DFT results

| Compound | Symmetry | System | Theory | Remark | Result |
|---|---|---|---|---|---|
| monoclinic ZrO$_2$ | P2$_1$/c, #14 | Ga incorporated on the Zr sublattice neighboring an O-site vacancy (Ga$_\text{Zr}$–V$_\text{O}$), charge +1, on the O site with 3 Zr at 2.05 to 2.16 Å, atom: Zr with 6 O at 2.04 to 2.24 Å, 2.2 Å from the defect | r²SCAN | - | ground-state q$_{Bader}$(Zr) 2.62 e; Bader charge difference Δq of Zr (defective minus pristine crystal) -0.05 e |
| Si(100)-(2×1) with one OH and one H coadsorbed on each dimer in a non-alternating arrangement along the row | - | Zr atom (in C8H25N4Zr; bonded to 4 N, and to O of the surface) of reacted Zr(NMe2)4 (turned into C8H25N4Zr (with H from the slab, on O)), θ = 0.85 nm⁻² | r²SCAN on r²SCAN+rVV10 geometries | other products may be lower | Bader atomic charge q(Zr) in the electronic ground state 2.45 e |
| (0001) surface of α-quartz (SiO$_2$) with 9.7 geminal silanol groups per nm² | - | Zr atom (in C12H33N4Zr; bonded to 4 N, and to O of the surface) of reacted Zr(NEtMe)4 (turned into C12H33N4Zr (with H from the slab, on O)), θ = 0.70 nm⁻² | r²SCAN on r²SCAN+rVV10 geometries | other products may be lower | Bader atomic charge q(Zr) in the electronic ground state 2.39 e; final-state partial charge on Zr from Bader analysis, including the charge of the core hole 2.31 e; Bader electrons gained by the adsorbate upon core-hole creation (overestimates the charge transfer) 0.12 |
| HfZrO$_4$ | Pc, #7 | Mg incorporated on the Hf sublattice (Mg$_\text{Hf}$), polar orthorhombic phase, Hf and Zr in alternate (001) planes, charge -2, atom: Zr with 7 O at 1.98 to 2.28 Å, 3.6 Å from the defect | r²SCAN | - | ground-state q$_{Bader}$(Zr) 2.65 e; Bader charge difference Δq of Zr (defective minus pristine crystal) -0.02 e |
| monoclinic ZrO2(010) between TiN(001) electrodes with 5.5 more O per nm² | - | Zr atom (bonded to 7 O at 2.12 to 2.38 Å; 3.3 Å into the monoclinic ZrO2(010) from the electrode's outer plane) in a stack | r²SCAN | one small model of the interface | net atomic charge of Zr from Bader analysis of the ground state 2.69 e; number of electrons gained by the core-ionized atom in bands within ~1 eV of E$_F$ 0.56 |